1. PdFeMnSi (F-43m), (110) slab, t<sub>film</sub> = 4.1 Å: RPBE (remark: doubtful: it includes the strain energy of another functional's geometry) surface energy per unit area 1.38 J m⁻²
2. AlGaInAs<sub>3</sub> (P3m1), (11-20) slab, t<sub>film</sub> = 4.1 Å: PBE+D4 surface energy per unit area 0.65 J m⁻²
3. In4AlP4Sb (I-4), (100) surface, 14.0 Å film: DFT-PBEsol surface energy per unit area 0.83 J m⁻²
4. HfSiO<sub>4</sub> (F-43m), (110) slab, t<sub>film</sub> = 8.7 Å: DFT-PBE surface energy per unit area 1.52 J m⁻²
5. Mn2GaAl (Pmmm), (110) surface, 6.5 Å film: PW91 (remark: doubtful: it includes the strain energy of another functional's geometry) surface energy per unit area 1.52 J m⁻²
6. AlGa2N3 (Imm2), (100) surface, 7.9 Å film: SevenNet-l3i5 (machine-learned potential) surface energy per unit area 1.89 J m⁻²
7. GaBAl<sub>2</sub>As<sub>2</sub>Sb<sub>2</sub> (Cm), (010) slab, t<sub>film</sub> = 10.0 Å: DFT-r2SCAN (remark: doubtful: it includes the strain energy of another functional's geometry) surface energy per unit area 0.64 J m⁻²
8. zinc-blende GaSb (F-43m), (110) surface, 4.4 Å film: DFT-PBE surface energy per unit area 0.36 J m⁻²
9. Hf3C2N (I4/mmm), (001) surface, 20.6 Å film: DFT-PBEsol surface energy per unit area 2.01 J m⁻²
10. Ti2VN3 (I4/mmm), (001) surface, 18.8 Å film: PET-OMat-S (machine-learned potential) surface energy per unit area 0.85 J m⁻²
11. NiAs-type CrTe (P63/mmc), (11-20) surface, 8.2 Å film: DFT-PBEsol (remark: doubtful: it includes the strain energy of another functional's geometry) surface energy per unit area 0.64 J m⁻²
12. delafossite CoPdO<sub>2</sub> (R-3m), (10-10) slab, t<sub>film</sub> = 5.0 Å: DFT-r2SCAN surface energy per unit area 2.14 J m⁻²
13. PbCl2-type BaI<sub>2</sub>, (010) slab, t<sub>film</sub> = 8.2 Å: PET-OMAD-S+D3(BJ) (machine-learned potential) surface energy per unit area 0.39 J m⁻²
14. Cu<sub>2</sub>SrSb<sub>2</sub> (P4/nmm), (100) slab, t<sub>film</sub> = 4.5 Å: DFT-PBEsol surface energy per unit area 0.66 J m⁻²
15. K2ClBr (P4/mmm), (110) surface, 13.1 Å film: PET-OMat-S (machine-learned potential) surface energy per unit area 0.10 J m⁻²
16. ordered Hf<sub>0.5</sub>Zr<sub>0.5</sub>O<sub>2</sub> (P2<sub>1</sub>), (001) slab, t<sub>film</sub> = 10.4 Å: MACE-MPA-0 (machine-learned potential) surface energy per unit area 2.05 J m⁻²
17. NiCo<sub>2</sub>Si<sub>6</sub> (P-3m1), (11-20) slab, t<sub>film</sub> = 7.5 Å: DFT-r2SCAN surface energy per unit area 1.81 J m⁻²
18. AlIn<sub>2</sub>P<sub>3</sub> (Imm2), (010) slab, t<sub>film</sub> = 6.1 Å: PBE+D3(BJ) (remark: doubtful: it includes the strain energy of another functional's geometry) surface energy per unit area 0.94 J m⁻²
19. ordered SrZr<sub>0.5</sub>Ti<sub>0.5</sub>O<sub>3</sub> (I4/m), (100) slab, t<sub>film</sub> = 5.6 Å: DFT-PBE (remark: doubtful: it includes the strain energy of another functional's geometry) surface energy per unit area 0.89 J m⁻²
20. rock-salt SrS, (001) slab, t<sub>film</sub> = 17.7 Å: DFT-PBEsol (remark: doubtful: it includes the strain energy of another functional's geometry) surface energy per unit area 0.43 J m⁻²
21. CuNiFeCr (P4mm), (110) slab, t<sub>film</sub> = 6.9 Å: PET-OMat-S (machine-learned potential) surface energy per unit area 2.17 J m⁻²
22. InAlSc<sub>4</sub>N<sub>6</sub> (Pmmn), (010) slab, t<sub>film</sub> = 4.7 Å: PET-MAD-S 1.6 (machine-learned potential) surface energy per unit area 3.22 J m⁻²
23. zinc-blende InP (F-43m), (110) surface, 16.6 Å film: MACE-MPA-0 (machine-learned potential) surface energy per unit area 0.56 J m⁻²; vs experimental value: surface energy = 0.86 J/m² (single crystal, (110) face, indentation bend fracture)
24. EuZn2PAs (P3m1), (11-20) surface, 6.1 Å film: DFT-PBEsol surface energy per unit area 0.85 J m⁻²